Calculated properties

crystal, space group, theory, E_f [eV per atom]
Sc4RhGa12, "Im-3m, No. 229", r²SCAN, -0.58
Mg6NiCrO8, "P4/mmm, No. 123", r²SCAN+U, -2.64